At the PBE level, alpha-niobium subcarbide (Pnma) shows an energy of formation of -0.52 eV per atom. As measured, Nb2C (phase not stated) has a formation enthalpy of -45.4 kcal/mol, or -0.656 eV/atom (298 K).